Calculated properties

When Hf3ZrC3N [Pmmm] is calculated with MACE-MPA-0 (machine-learned potential) (remark: without LO-TO splitting), the highest Γ-point phonon frequency is 645 cm^-1.

We ran MACE-MPA-0 (machine-learned potential) on TiCoNi2Al2 [Amm2] (-1.6% uniaxial strain along [010]) and found that its elastic strain energy is 1.575 meV/atom and its longitudinal stress in uniaxial tension (+) or compression (−) is -2.366 GPa.

We ran r²SCAN on FeCo2Pt [Pmmm] and found that its total magnetic moment per atom is 1.7 μB/atom.

When Pb3SeTe2 [P3m1] is calculated with HSE, the calculated smallest valence-to-conduction band gap at the same k-point is 1.479 eV.